Calculated properties

When Pb_Hf in monoclinic HfO₂ (P2₁/c) (charge +1, spin 1/2, about C1 symmetry, nucleus: Hf with 7 O at 2.04 to 2.21 Å, 2.14 Å from the atom with the most spin) is calculated with DFT-HSE06 (remark: the isotropic part lacks core polarization), the isotropic hyperfine coupling constant of ¹⁷⁷Hf is -18.6 MHz and the axial part (A∥ − A_iso)/2 of the ¹⁷⁷Hf hyperfine tensor is -0.76 MHz.

When the (Hᵢ–Y_Zr) defect complex in ordered Hf₀.₅Zr₀.₅O₂ (Pc) (polar orthorhombic phase, Hf and Zr in alternate (001) planes, charge +1, spin 1/2, about C1 symmetry, nucleus: Hf with 7 O at 2.09 to 2.26 Å, 2.1 Å from the atom with the most spin) is calculated with r2SCAN on HSE06 geometries (remark: a lower, rearranged state exists; the isotropic part lacks core polarization), the isotropic hyperfine coupling constant of ¹⁷⁷Hf is -17.6 MHz and the axial part (A∥ − A_iso)/2 of the ¹⁷⁷Hf hyperfine tensor is -0.47 MHz.